Computed values

| compound | symmetry | case | method | remark | surface energy [J/m2] |
|---|---|---|---|---|---|
| Nb2Mg2O7(11-1) slab | C2/m | - | r2SCAN | - | 0.93 |
| NbAlSrBaO6(210) slab | F-43m | - | r2SCAN | - | 1.34 |
| Cu2GeTeSe2(101) slab | Imm2 | - | r2SCAN | - | 0.35 |
| Ca2Sr4Ba2CsH5S6(110) slab | I4/mmm | - | r2SCAN | - | 0.42 |
| GaCo3Mn2(10-13) slab | P-3m1 | - | r2SCAN | - | 2.31 |
| LiMgMnIn14As16 | Fmm2 | (100) surface | r2SCAN+rVV10 | - | 0.70 |
| IrPaSi(210) slab | F-43m | - | r2SCAN | may be polar | 1.49 |
| HfThO4(112) slab | I41/a | - | r2SCAN+rVV10 | - | 1.31 |
| Zn3Ni2La(10-10) slab | P6/mmm | spin-paired calculation | r2SCAN | - | 1.25 |
| δ-WN | P-6m2 | (0001) surface | r2SCAN | - | 0.06 |
| Ti2LaCsO6(210) slab | Pm-3m | - | r2SCAN+rVV10 | - | 1.01 |
| Zn2Mg9As4Te5(01-18) slab | R-3m | - | r2SCAN+rVV10 | - | 0.64 |
| GaKSe2(211) slab | I4/mcm | - | r2SCAN+rVV10 | - | 0.41 |
| CrLiF6(001) slab | P-1 | - | r2SCAN+U+rVV10 | - | 0.12 |
| InMg8Ag15Ge8Se32(11-1) slab | P2 | - | r2SCAN | may be polar | 0.36 |
| HfTa2Co2CuInSn2 | Imm2 | (101) surface, no spin | r2SCAN | may be polar | 2.03 |
| Nb3SeS3(100) slab | P21/m | - | r2SCAN+rVV10 | - | 0.95 |
| Sn23Sr7Sb2O32(100) slab | P1 | - | r2SCAN | - | 0.37 |
| Pt2MgSi(10-13) slab | P63/mmc | - | r2SCAN | - | 1.41 |
| Al2AuRh(110) slab | Cmme | - | r2SCAN | - | 1.36 |
| CuIr2B(0001) slab | P63/mmc | - | r2SCAN | - | 1.96 |
| Ba5K2F12(02-1) slab | P1 | - | r2SCAN+rVV10 | - | 0.36 |
| AlCa3O(110) slab | Pm-3m | - | r2SCAN | - | 0.87 |
| Hf3Ba8Sb4O24(241) slab | Cmmm | - | r2SCAN | - | 1.10 |